Calculated properties

At the r2SCAN+rVV10 level, the 10-cation-layer free-standing (0001) slab of hexagonal wurtzite ZnO (P63mc) (2 by 2 cell, the positive face taking up 2 F⁻ and the negative face the same number of H⁺ for every 36 Å²) (remark: not checked against measurements) shows a polar displacement at the film center normalized to the bulk value (along the bulk polar direction) of 103 %, a size of the in-plane polar shift between the cation and anion sublattices in the middle of the film of 0.001 Å and a surface-normal component of the polar displacement at mid-thickness (cations vs. anions, toward the positive face) of 0.642 Å.
According to r2SCAN+rVV10, a free-standing (101) film of 8 cation layers cut from polar orthorhombic (Pca21) ZrO2 (polar axis c, with 1 H2O taken up on each face per 37 Å² cell) (remark: not checked against measurements; it may have no barrier to the lower form; only metastable) has a polar displacement at the film center normalized to the bulk value (along the bulk polar direction) of 51 %, a size of the in-plane polar shift between the cation and anion sublattices in the middle of the film of 0.158 Å and a surface-normal component of the polar displacement at mid-thickness (cations vs. anions, toward the positive face) of 0.059 Å.